Rb2NpF6 (Cmcm)
functional: r2SCAN
formation energy from the elements: -3.63 eV per atom

BaRh2AsP (I4mm)
functional: r2SCAN
formation energy from the elements: -1.02 eV per atom

Na2Pu2O7 (P21/m)
functional: r2SCAN+U
formation energy from the elements: -2.55 eV per atom

Pd31Si12 (P321)
functional: r2SCAN
formation energy from the elements: -0.58 eV per atom

NdGdS3 (Cmcm)
functional: r2SCAN
formation energy from the elements: -2.36 eV per atom

SrCa2I6 (C2/m)
functional: r2SCAN+rVV10
formation energy from the elements: -1.87 eV per atom

La2RuPdN (P4/mmm)
functional: r2SCAN
formation energy from the elements: -0.86 eV per atom

YRh3Cu2 (P6/mmm)
functional: r2SCAN
formation energy from the elements: -0.32 eV per atom

Sc2HfRh (P4/mmm)
functional: r2SCAN
formation energy from the elements: -0.45 eV per atom

TaAu3 (P4/mmm)
functional: r2SCAN
formation energy from the elements: -0.07 eV per atom

CaAs2P (P-1)
functional: r2SCAN
formation energy from the elements: -0.70 eV per atom

Ca5Ga4Al (P4/mmm)
functional: r2SCAN
formation energy from the elements: -0.42 eV per atom

SrRu3Sn6 (Cmcm)
functional: r2SCAN
formation energy from the elements: -0.28 eV per atom

C12H13CuN3O8 (P-1)
functional: r2SCAN+rVV10
formation energy from the elements: -0.42 eV per atom

FrSb(AsO4)2 (P-3)
functional: r2SCAN
formation energy from the elements: -1.52 eV per atom

SrMg9Ga2 (I41/amd)
functional: r2SCAN
formation energy from the elements: -0.13 eV per atom

Sr2Pd3AgGe4 (P-4m2)
functional: r2SCAN
formation energy from the elements: -0.60 eV per atom

CoNi2Pt (P4/mmm)
functional: r2SCAN
formation energy from the elements: -0.09 eV per atom

Cu2Mn3TiS8 (R-3m)
functional: r2SCAN
formation energy from the elements: -0.93 eV per atom

Cu2AuF6 (P-1)
functional: r2SCAN
formation energy from the elements: -1.44 eV per atom

Zr4N (Cmce)
functional: r2SCAN
formation energy from the elements: -0.83 eV per atom

CsK3Bi2O5 (Cm)
functional: r2SCAN
formation energy from the elements: -1.46 eV per atom

Pd5Cu2Au5 (C2/m)
functional: r2SCAN
formation energy from the elements: -0.11 eV per atom

Ca2GeSe4 (Ama2)
functional: r2SCAN+rVV10
formation energy from the elements: -1.43 eV per atom